## initially clean Al(100) surface with F at a coverage of 9.4 × 10¹⁴ cm⁻², recoil ejection of AlF from the surface, single trajectory, 10.63 eV kick to the whole AlF group along the outward normal (4 Al-F surface bonds, Al 2.09 Å below the topmost atom), 1.27 nm² cell at 0 K, fragment taken as the kicked atoms with the ligands they carried, less any lost on the way
r²SCAN molecular dynamics results
remark: may be off, as the trajectory didn't conserve energy well
greatest force pulling the departing fragment back: 6.19 eV/Å
rise of the departing fragment at the greatest force: 0.78 Å

## H-terminated Si(111) (initially one H per surface Si) with 5.2 H atoms per nm² replaced by Br, recoil ejection of SiBr from the surface, kick along the outward normal to the group SiBr as a whole, which has 3 Si-Si bonds to the surface and whose Si lies 2.23 Å below the highest atom, 1.15 nm² cell at 0 K, one trajectory after a recoil of 16.42 eV, the departing fragment being the kicked atoms with any ligands that hung on them, less any that have broken away
r²SCAN molecular dynamics results
greatest force pulling the departing fragment back: 4.57 eV/Å
rise of the departing fragment at the greatest force: 1.12 Å